Nb_5/TiC(100) (clean surface), lowest-lying isomer found, unreacted with the support | RPBE (remark: the same calculation in r2SCAN+rVV10 missed its lab check) | −E_form per atom of the adsorbed cluster, relative to isolated adatoms (positive = stable) 0.94 eV | energy to remove one atom from the cluster as an isolated adatom 0.83 eV | energy per atom relative to the bulk metal 1.18 eV | binding energy per atom relative to free atoms (positive = bound) 5.21 eV
Cl in-diffusion at Si-terminated NbSi2(10-12), 1.0 Cl nm⁻², initial state: lowest-energy site ≤ 2.15 Å deep, final state: lowest-energy site 2.15–4.3 Å deep | rev-vdW-DF2 (remark: not checked against measurements; a host atom moved far off its site; metastable, as a structure with a displaced host atom lies over 1 eV lower; the saddle leads to a state with a displaced host atom; not the effective barrier, as the route passes a lower minimum that would trap the atom) | transition-state energy relative to the initial state, excluding zero-point energy 1.31 eV
otherwise clean Si(001)-2×1, with its top layer of Ge, reaction GeCl3* → GeCl2* + Cl* (decomposition of an adsorbed fragment; the group's Cl moves to a surface Ge atom that is two bonds from its site, and its Ge atom bonds to a surface Ge atom that is two bonds from its site) at the two atoms of one dimer (Ge-GeCl3 and Ge-Cl), 2.36 nm² cell | HSE06-D3(BJ)//r2SCAN+rVV10 (remark: not checked against measurements) | reaction energy to the product, at the best site found -0.44 eV
hexagonal VSi2 in P6_222, #180, freestanding (10-10) thin film (t = 0.35 nm), 5-layer slab, Si-terminated on both sides, outermost Si–Si interlayer spacing 0.64 Å before relaxation, transport along [0001] at 300 K | PBEsol on rescaled r2SCAN geometries (remark: not checked against measurements; functionals differ widely on its moments) | G_ball/W (ΔE_F = +0.1 eV) 2.56 G₀/nm
Dy2O3 in Ia-3, Rh on Dy's site, on the 8a site with 6 O neighbours at a mean 2.28 Å, with the pure elements as reservoirs | HSE06 (remark: a hybrid suits this metal reservoir poorly; the guest's 4f shell is frozen; not checked against measurements) | formation energy with the Fermi level at midgap 7.42 eV | most stable charge state with the Fermi level at midgap 0.00 e | E_form at the VBM (q = +2) 4.74 eV | E_form at the VBM (q = +1) 5.63 eV | E_form at the VBM (q = 0) 7.42 eV | E_form at the VBM (q = -1) 11.29 eV
additional O atom in a-Pd80Si20, averaged over structural models, excluding tunneling | PBEsol + harmonic transition-state theory on rescaled r2SCAN geometries and vibrations (remark: not checked against measurements; for H in metallic glasses such barriers are mostly above the measured ones; a learned potential made the glass; may be off by several orders of magnitude) | base-10 logarithm of the diffusivity in m²/s at 25 °C -27.5 | base-10 logarithm of the diffusivity in m²/s at 100 °C -23.4 | base-10 logarithm of the diffusivity in m²/s at 400 °C -16.0
Y-on-Al substitutional defect near the amorphous Al2O3/amorphous InGaZnO4 heterointerface, 0.5 Å into the amorphous InGaZnO4 from interface 2, at a site bonded to 4 O, Fermi level at the VBM of amorphous InGaZnO4, against hcp Y and fcc Al | HSE06 (remark: one site in one model; includes a wider rearrangement of the stack; not converged with the cell's size; a hybrid's energy for a metal is a doubtful reference; not checked against measurements) | E^f (q = 0) 0.27 eV
N2O* → N2* + O* on Mo(110) precovered with 10.7 O/nm², cell cross-section 1.12 nm^2 | RPBE//rev-vdW-DF2 (remark: not checked against measurements; the layer rearranges into a higher form than its reference, and a lower one may exist; an adsorbed state may be short-lived; it may split as it lands; the layer has a lower arrangement that the search missed) | energy change of the surface reaction, each species adsorbed on its own -3.40 eV